Computed values

We ran evGW0 on BaCa$_{2}$Br$_{6}$ (P$\bar{3}$1m) and found that its theoretical energy gap is 7.78 eV.

When Rb2OsAs2 (Ibam) is calculated with DFT-HSE06, the theoretical energy gap is 0.00 eV.

When Cs$_{4}$MgP$_{2}$ (R$\bar{3}$m) is calculated with DFT-HSE06, the theoretical energy gap is 1.16 eV.

When CeThP$_{2}$ (P4/mmm) is calculated with DFT-PBE, the theoretical energy gap is 0.00 eV.

When K2LiFeH6 (Fm-3m) is calculated with DFT-r2SCAN, the theoretical energy gap is 0.00 eV.

We ran DFT-r2SCAN on cerium hexaboride (CeB$_{6}$) (Pm$\bar{3}$m) and found that its theoretical energy gap is 0.00 eV.

We ran DFT-HSE06 on RbKMg$_{2}$P$_{2}$ (P4/nmm) and found that its theoretical energy gap is 2.48 eV.

When K$_{2}$CrSe$_{2}$ (Immm) is calculated with DFT-HSE06, the theoretical energy gap is 2.61 eV.

We ran DFT-HSE06 on CsAuO (I4/mmm) and found that its theoretical energy gap is 2.50 eV.

When LaAuO (P4/nmm) is calculated with DFT-PBE, the theoretical energy gap is 0.30 eV.

When Rb2Mn2O3(SeO4)2 (R3) is calculated with r²SCAN+U, the theoretical energy gap is 1.95 eV.

We ran DFT-r2SCAN on calcium ferrite (CaFe$_{2}$O$_{4}$) (R3m) and found that its theoretical energy gap is 0.78 eV. Experimentally, CaFe2O4 (Pnma) has a band gap of 1.9 eV (p-type).

When Rb2BeP2 (Cmc21) is calculated with DFT-HSE06, the theoretical energy gap is 2.05 eV.

We ran DFT-r2SCAN on Li$_{4}$Ni$_{2}$Pt$_{3}$Ge (R$\bar{3}$m) and found that its theoretical energy gap is 0.00 eV.

We ran DFT-HSE06 on Cs2AuClF8 (Immm) and found that its theoretical energy gap is 4.60 eV.

We ran r²SCAN+U on V$_{4}$Si$_{2}$O$_{11}$ (P1) and found that its theoretical energy gap is 0.83 eV.

We ran DFT-HSE06 on Ac3NS3 (R3c) and found that its theoretical energy gap is 3.27 eV.

When LiBeN (I4/mcm) is calculated with DFT-r2SCAN, the theoretical energy gap is 2.60 eV.

When zinc iodide (ZnI$_{2}$) (I$\bar{4}$2d) is calculated with DFT-HSE06, the theoretical energy gap is 3.99 eV. In the lab, ZnI2 (I41/acd) shows a band gap of 4.75 eV.

We ran DFT-HSE06 on Zn$_{3}$H$_{2}$Cl$_{4}$ (P4$_{2}$/m) and found that its theoretical energy gap is 4.88 eV.

When RaMg$_{2}$Bi$_{2}$ (P$\bar{3}$m1) is calculated with DFT-HSE06, the theoretical energy gap is 0.85 eV.

We ran DFT-HSE06 on TlF3 (Pnma) and found that its theoretical energy gap is 3.31 eV.

When orthoferrite SmFeO$_{3}$ (Pnma) is calculated with DFT-r2SCAN (remark: 4f levels left out), the theoretical energy gap is 1.67 eV. Experiment gives it an optical gap of 2.06 eV.

We ran DFT-HSE06 on Ba$_{5}$Bi$_{2}$O$_{9}$(O$_{2}$) (Amm2) and found that its theoretical energy gap is 2.74 eV.